Calculated properties

With r²SCAN, we obtain for amorphous gallium zinc oxide (2:1 Ga:Zn) with one O replaced by F (in place of an O atom that had three Ga nearest neighbors at 1.89, 1.93 and 1.96 Å) (remark: a learned potential made the glass; not checked against measurements; one site in one model; includes a lasting rearrangement of the glass) a transition level (+1/−1) below E_c of -0.24 eV. Calculations on a substitutional fluorine impurity (F_O) in amorphous In-Ga-Zn-O of composition In:Ga:Zn = 3:1:2 (in place of an O atom that had three In nearest neighbors at 2.03, 2.05 and 2.08 Å) with HSE (remark: a learned potential made the glass; not checked against measurements; one site in one model) yield a transition level (+1/−1) below E_c of -0.89 eV. Calculations on N on O's site in amorphous In-Zn oxide (In:Zn = 5:1) (at an O site originally bonded to In at 2.09 Å, In at 2.10 Å, In at 2.16 Å) with HSE (remark: a learned potential made the glass; not checked against measurements, and a related check on crystals missed; the RPA puts such levels lower in energy; one site in one model; may include the glass's own relaxation) yield a transition level (+1/−1) below E_c of 0.17 eV. With r²SCAN, we obtain for interstitial O in amorphous InGaZnO4 (at a site where it rests at charge 0 as a peroxide ion, with O bonded to In at 2.16 Å, In at 2.40 Å, and O bonded to Ga at 1.86 Å, In at 2.24 Å) (remark: a learned potential made the glass; not checked against measurements, and a related check on crystals missed; a single hole may be bound too weakly; one site in one model; the holes would rather be in the valence band) an acceptor level (0/−1) below E_c of 1.27 eV and an acceptor level (0/−1) above E_v of -0.01 eV. With HSE06 (relaxed in HSE06), we obtain for O-vacancy defect in a-In-Ga-Zn-O of metal composition In:Ga:Zn = 10:1:1 (atomic) (177-atom supercell, sample 1) (remark: a learned potential made the glass; not checked against measurements; the RPA puts such levels lower in energy) an energy separation E_C − E_T for the +2/0 transition between the lowest-energy sites of the two charge states of -0.48 eV. Calculations on interstitial H in amorphous In-Zn-O with an In/Zn atomic ratio of 1/3 (153-atom supercell, sample 2) with r²SCAN (remark: a learned potential made the glass; not checked against measurements; the RPA puts such levels lower in energy; the trap may ionise in a larger cell) yield an energy separation E_C − E_T for the +1/-1 transition between the lowest-energy sites of the two charge states of -1.17 eV. Calculations on interstitial H in amorphous In-Ga-Zn oxide (In:Ga:Zn = 2:3:1) (174-atom sample no. 3) with r²SCAN (remark: a learned potential made the glass; not checked against measurements; the RPA puts such levels lower in energy; the trap may ionise in a larger cell) yield an energy separation E_C − E_T for the +1/-1 transition between the lowest-energy sites of the two charge states of -0.53 eV. Calculations on Sn atom occupying the B lattice site of a freestanding h-BN single layer with HSE (remark: the conduction band edge is a weakly bound state; such values missed their lab check) yield a donor level (+1/0) below E_c of 6.02 eV and an acceptor level (0/−1) below E_c of 3.12 eV. Calculations on N on O's site in amorphous In-Ga-Zn oxide (In:Ga:Zn = 5:1:6) (at an O site originally bonded to Zn at 1.90 Å, Zn at 1.93 Å, In at 2.09 Å) with HSE (remark: a learned potential made the glass; not checked against measurements, and a related check on crystals missed; a single hole may be bound too weakly; one site in one model) yield a donor level (+1/0) below E_c of 0.78 eV, an acceptor level (0/−1) below E_c of 0.52 eV, a donor level (+1/0) above E_v of 1.44 eV and an acceptor level (0/−1) above E_v of 1.70 eV. Calculations on amorphous indium gallium oxide (1:5 In:Ga) with one O replaced by N (at an O site with original bond lengths of 1.87 and 1.94 Å (Ga–O) and 2.16 Å (In–O)) with DD-PBE0 (remark: a learned potential made the glass; not checked against measurements, and a related check on crystals missed; a single hole may be bound too weakly; one site in one model) yield an acceptor level (0/−1) below E_c of 2.12 eV and an acceptor level (0/−1) above E_v of 2.21 eV. With HSE06 (relaxed in HSE06), we obtain for an O2_i molecule in a-In-Ga-Zn-O at an In:Ga:Zn atomic ratio of 1:4:1 (cavity-adjacent position occupied in the 0 charge state by spin-triplet O2, with a 2.62 Å In–O bond and the second O uncoordinated by metal) (remark: a learned potential made the glass; not checked against measurements, and a related check on crystals missed; one site in one model; includes a lasting rearrangement of the glass) a transition level (0/−2) below E_c of 1.08 eV and an acceptor level (0/−1) below E_c of 1.29 eV. Calculations on STHs (O-O peroxide defect, q = +2) in a-In-Ga-O (In/Ga = 2/1) (on atoms at most a few Å from an O site at the VB maximum, starting In–O bond distances 2.02/2.07/2.14 Å) with r²SCAN (remark: a learned potential made the glass; not checked against measurements, and a related check on crystals missed; one site in one model) yield a transition level (+2/0) below E_c of 1.33 eV and a transition level (+2/0) above E_v of 0.21 eV. Calculations on STHs (O-O peroxide defect, q = +2) in a-Ga-Zn-O (Ga/Zn = 1/5) (averaged over VBM sites) with DD-PBE0 (remark: a learned potential made the glass; not checked against measurements, and a related check on crystals missed) yield a transition level (+2/0) below E_c of 2.40 eV and a transition level (+2/0) above E_v of 1.21 eV. With HISS, we obtain for STHs (O-O peroxide defect, q = +2) in a-In-Ga-O (In/Ga = 1/1) (localized within a few Å of an O site at the valence band maximum, originally coordinated by one Ga (1.85 Å) and two In (2.06, 2.16 Å)) (remark: a learned potential made the glass; not checked against measurements, and a related check on crystals missed; one site in one model) a transition level (+2/0) below E_c of 2.13 eV and a transition level (+2/0) above E_v of 1.59 eV. With DD-PBE0, we obtain for STHs (O-O peroxide defect, q = +2) in a-In-Zn-O (In/Zn = 1/1) (averaged over VBM sites) (remark: a learned potential made the glass; not checked against measurements, and a related check on crystals missed) a transition level (+2/0) below E_c of 1.45 eV and a transition level (+2/0) above E_v of 1.18 eV. Calculations on F on O's site in amorphous Ga2O3 (at an O site originally bonded to Ga at 1.84 Å, Ga at 1.84 Å, Ga at 1.91 Å) with HSE06 (relaxed in HSE06) (remark: a learned potential made the glass; not checked against measurements; one site in one model; may include the glass's own relaxation; the ion has left its site, so it's more like an interstitial near a neutral vacancy) yield a transition level (+1/−1) below E_c of 0.44 eV. Calculations on interstitial H in amorphous In-Ga-Zn oxide (In:Ga:Zn = 5:1:3) (168-atom sample no. 6) with r²SCAN (remark: a learned potential made the glass; not checked against measurements; the RPA puts such levels lower in energy; the trap may ionise in a larger cell) yield an energy separation E_C − E_T for the +1/-1 transition between the lowest-energy sites of the two charge states of -1.01 eV. With DD-PBE0, we obtain for N on O's site in amorphous In-Ga-Zn oxide (In:Ga:Zn = 2:2:1) (at an O site originally bonded to Ga at 1.82 Å, Ga at 1.86 Å, Zn at 1.95 Å) (remark: a learned potential made the glass; not checked against measurements, and a related check on crystals missed; a single hole may be bound too weakly; one site in one model) a donor level (+1/0) below E_c of 1.39 eV, an acceptor level (0/−1) below E_c of 0.48 eV, a donor level (+1/0) above E_v of 2.05 eV and an acceptor level (0/−1) above E_v of 2.96 eV. With r²SCAN, we obtain for an interstitial O2 molecule in amorphous In-Ga-Zn oxide (In:Ga:Zn = 3:1:1) (at a site beside a void where it rests at charge 0 as a triplet O2 molecule, with O bonded to no metal, and O bonded to no metal) (remark: a learned potential made the glass; not checked against measurements, and a related check on crystals missed; one site in one model; includes a lasting rearrangement of the glass; in a larger cell the conduction band may take its electrons) an acceptor level (0/−1) below E_c of 0.08 eV. Calculations on F on O's site in amorphous In-Ga-Zn oxide (In:Ga:Zn = 1:2:1) (at an O site originally bonded to Zn at 1.99 Å, In at 2.16 Å, Ga at 2.18 Å, In at 2.23 Å) with HISS (remark: a learned potential made the glass; not checked against measurements; one site in one model; includes a lasting rearrangement of the glass) yield a transition level (+1/−1) below E_c of -0.21 eV. Calculations on interstitial O in amorphous In-Zn oxide (In:Zn = 1:5) (at a site where it rests at charge 0 as a peroxide ion, with O bonded to Zn at 2.05 Å, In at 2.39 Å, and O bonded to Zn at 2.03 Å, Zn at 2.22 Å) with HISS (remark: a learned potential made the glass; not checked against measurements, and a related check on crystals missed; one site in one model) yield a transition level (0/−2) below E_c of 0.81 eV and a transition level (0/−2) above E_v of 1.96 eV. Calculations on a peroxide center from intrinsic hole trapping (q = +2) in amorphous indium-gallium-zinc oxide with a metal atom ratio of 1:1:4 (in a few-Å radius around a VBM O site, initial first shell: 4 Zn at 1.90, 2.00, 2.04, 2.05 Å) with HSE06 (relaxed in HSE06) (remark: a learned potential made the glass; not checked against measurements, and a related check on crystals missed; one site in one model; includes a lasting rearrangement of the glass) yield a transition level (+2/0) below E_c of 1.63 eV, a double donor level (+2/+1) below E_c of 1.23 eV, a transition level (+2/0) above E_v of 0.80 eV and a double donor level (+2/+1) above E_v of 1.21 eV. Calculations on N on O's site in amorphous In-Ga-Zn oxide (In:Ga:Zn = 1:1:2) (at an O site originally bonded to Ga at 1.83 Å, Zn at 1.95 Å, Zn at 1.97 Å, Zn at 2.05 Å) with HSE (remark: a learned potential made the glass; not checked against measurements, and a related check on crystals missed; a single hole may be bound too weakly; one site in one model) yield a donor level (+1/0) below E_c of 1.54 eV, an acceptor level (0/−1) below E_c of 1.28 eV, a donor level (+1/0) above E_v of 1.03 eV and an acceptor level (0/−1) above E_v of 1.29 eV. Calculations on an O vacancy in amorphous Ga-Zn oxide (Ga:Zn = 5:1) (174-atom sample no. 5) with HSE06 (relaxed in HSE06) (remark: a learned potential made the glass; not checked against measurements; the RPA puts such levels lower in energy) yield an energy separation E_C − E_T for the +2/0 transition between the lowest-energy sites of the two charge states of 0.45 eV.